DFT results

Formula, Functional, Remark, Result
single Zn atom on unsupported 1H-phase WSe2 monolayer with a pore left by removing one W and its full shell of six Se, r2SCAN+rVV10, "not checked against measurements; the empty opening is metastable; the atom falls into the opening, which then holds it; leaving the opening costs more", barrier to pass through the sheet from where it lands 0.00 eV
"single S atom on free-standing monolayer hexagonal BN with a one-ring nanopore of six missing atoms, rimmed by 6 atoms each with one H", r2SCAN+rVV10, r2SCAN+rVV10 missed the one such barrier measured; bonds of the sheet break open; the atom probably desorbs more easily than it passes, barrier to pass through the sheet from where it lands 2.06 eV
"one Ta atom on free-standing monolayer h-BN with a single B vacancy, at 4% biaxial tension", rev-vdW-DF2 on r2SCAN+rVV10 geometries, not checked against measurements; assumes that the spin changes freely; leaving the opening costs more, barrier to pass through the sheet from where it lands 0.15 eV
Ca single atom + V_Se(top) in free-standing 1H-WSe2 monolayer, RPBE on r2SCAN+rVV10 geometries, not checked against measurements, barrier to pass through the sheet from where it lands (from above) 6.21 eV; barrier to pass through the sheet from where it lands (from below) 4.58 eV
free-standing monolayer 1T-PtSe2 with one Pt vacancy and one adsorbed Co atom, RPBE on r2SCAN+rVV10 geometries, "not checked against measurements; the top is a crossing of two electronic states; a trap on the path costs more to leave; from below, a trap on the path costs more to leave; leaving the opening costs more; this method shows no barrier at that structure", barrier to pass through the sheet from where it lands (from above) -0.03 eV
one Se atom on free-standing monolayer 1H-MoS2 with O in place of one S of the upper face, RPBE-D3(0) on r2SCAN+rVV10 geometries, "r2SCAN+rVV10 missed the one such barrier measured; bonds of the sheet break open; new bonds form within the sheet; the atom probably desorbs more easily than it passes; partly strain, at r2SCAN+rVV10's lattice constant", barrier to pass through the sheet from where it lands (from above) 7.43 eV; barrier to pass through the sheet from where it lands (from below) 7.42 eV
"one In atom on free-standing pristine graphene, at 6% biaxial tension", rev-vdW-DF2 on r2SCAN+rVV10 geometries, not checked against measurements, barrier to pass through the sheet from where it lands 9.19 eV
"free-standing monolayer 1H-MoS2 at 4% biaxial tension with two S vacancies, one in each face and as close as possible, plus one adsorbed Ta atom", HSE06+rVV10 on r2SCAN+rVV10 geometries, not checked against measurements; leaving the opening costs more, barrier to pass through the sheet from where it lands 1.57 eV
one Pd atom on defective free-standing monolayer 1H-MoS2 (a single V_S in the upper face) under 6% biaxial tension, HSE06+rVV10 on r2SCAN+rVV10 geometries, "not checked against measurements; from below, a trap on the path costs more to leave", barrier to pass through the sheet from where it lands (from above) 1.12 eV; barrier to pass through the sheet from where it lands (from below) 0.02 eV
"Ti adatom on a free-standing 1T-ZrS2 monolayer with a nearest-neighbour S divacancy across the layer, one vacancy in the top and one in the bottom face", rev-vdW-DF2 on r2SCAN+rVV10 geometries, not checked against measurements; the empty opening is metastable; assumes that the spin changes freely, barrier to pass through the sheet from where it lands 1.34 eV
single Ca atom on freestanding pristine monolayer GaS, r2SCAN+rVV10, not checked against measurements, barrier to pass through the sheet from where it lands 2.43 eV
"single Y atom on free-standing monolayer 1H-MoSe2 with a V_MoSe3 vacancy complex (one Mo and three neighbouring Se, cut from the upper face)", r2SCAN+rVV10, not checked against measurements; assumes that the spin changes freely; leaving the opening costs more, barrier to pass through the sheet from where it lands (from above) 0.67 eV; barrier to pass through the sheet from where it lands (from below) 0.35 eV; barrier to pass through the sheet from its deepest site 0.73 eV
one Si atom on free-standing graphene with a trivacancy, rev-vdW-DF2 on r2SCAN+rVV10 geometries, "r2SCAN+rVV10 missed the one such barrier measured; bonds of the sheet break open; the top is no saddle, but the path's highest minimum; only between two bound sites, not for getting free; leaving the opening costs more; partly strain, at r2SCAN+rVV10's lattice constant", barrier to pass through the sheet from where it lands 0.00 eV
individual Bi atom on a free-standing 1H-MoSe2 monolayer in which O occupies one Se site of the upper Se plane, RPBE on r2SCAN+rVV10 geometries, not checked against measurements; assumes that the spin changes freely, barrier to pass through the sheet from where it lands (from above) 5.40 eV; barrier to pass through the sheet from where it lands (from below) 5.42 eV
"one Nb atom on free-standing monolayer 1H-MoTe2 with two Te vacancies, one in each face and as close as they can be", r2SCAN+rVV10, not checked against measurements; leaving the opening costs more, barrier to pass through the sheet from where it lands 0.90 eV
one Hf adatom on free-standing 1L 1H-MoS2 with one substitutional Re (Re_Mo), HSE06+rVV10 on r2SCAN+rVV10 geometries, not checked against measurements, barrier to pass through the sheet from where it lands 1.15 eV
one Sr atom on free-standing monolayer 1T-HfS2 with one S vacancy in the upper face, HSE06+rVV10 on r2SCAN+rVV10 geometries, not checked against measurements; the path didn't fully converge; assumes that the spin changes freely, barrier to pass through the sheet from where it lands (from above) 3.63 eV; barrier to pass through the sheet from where it lands (from below) 2.98 eV
one Sc atom on a free-standing trigonal-prismatic (1H) MoSe2 monolayer lacking one Se atom in the upper face and the Se atom directly beneath it, HSE06+rVV10 on r2SCAN+rVV10 geometries, not checked against measurements; leaving the opening costs more, barrier to pass through the sheet from where it lands 1.64 eV
"Ga adatom on a free-standing 1T-ZrS2 monolayer with a nearest-neighbour S divacancy across the layer, one vacancy in the top and one in the bottom face", rev-vdW-DF2 on r2SCAN+rVV10 geometries, not checked against measurements; may not be converged; the empty opening is metastable; assumes that the spin changes freely, barrier to pass through the sheet from where it lands 0.67 eV
one Na atom adsorbed on 4% biaxially tensile-strained free-standing pristine monolayer 1H-WSe2, HSE06+rVV10 on r2SCAN+rVV10 geometries, not checked against measurements, barrier to pass through the sheet from where it lands 3.77 eV